Calculated properties

Calculations on Tl2PbTcCl8 (P-1) with r2SCAN+rVV10 yield a hull distance of 103 meV per atom, a cohesion energy of 3.27 eV atom⁻¹, a volumetric mass density of 4.94 g/cm³ and a formation energy E_f calculated with spin–orbit coupling (SOC) of -1.135 eV atom⁻¹.
Calculations on Sr2Rh4ZnAs3 (strontium rhodium zinc arsenide) (P-4m2, #115) with r²SCAN yield a λ_dip (reflectance) of 630 nm and a reflectance at the local minimum of the reflection spectrum of 51 %.
With r2SCAN+rVV10, we obtain for C14H10Cl2Fe2O4Si (C2/c, #15) a DOS effective mass md* of the conduction band of 5.9 mₑ, a conduction band effective density of states Nc at room temperature of 3.6e+20 per cm³, an energy of the next conduction band above the lowest one of 0.00 eV, a hole effective mass of 25 mₑ, a hole density-of-states effective mass of 14 mₑ and a valence band effective density of states Nv at room temperature of 1.3e+21 per cm³.
With r²SCAN, we obtain for Zr2Ti3Ru (R-3m) a λ_dip (reflectance) of 650 nm and a reflectance at the local minimum of the reflection spectrum of 55 %.
With r²SCAN, we obtain for the Ti-Au-Al compound TiAu3Al (Pm-3m, #221) a V/N of 17.0 Å3/atom.
Calculations on the Mo-Rh-Pt compound MoRh4Pt2 (P1, #1) with r²SCAN yield a distance between the nearest molybdenum and rhodium atoms of 2.61 Å, a minimum Rh–Rh interatomic distance of 2.62 Å and a distance between the nearest rhodium and platinum atoms of 2.65 Å.
With r²SCAN, we obtain for the Sr-Zr-Cu-Al compound SrZrCu4Al2 (P-6m2, #187) a modulus of rigidity of 43.0 GPa, a modulus of elasticity in tension of 109 GPa, a Poisson's ratio ν of 0.26, a volumetric mass density of 5.66 g/cm³, a K of 72.5 GPa and an elastic anisotropy (universal index) of 0.65.
Calculations on the Ru-Pt compound Ru2Pt3 (R-3m, #166) with r²SCAN yield a modulus of rigidity of 107 GPa, a modulus of elasticity in tension of 285 GPa, a Poisson's ratio ν of 0.34, a volumetric mass density of 17.9 g/cm³, a K of 287 GPa and an elastic anisotropy (universal index) of 1.3.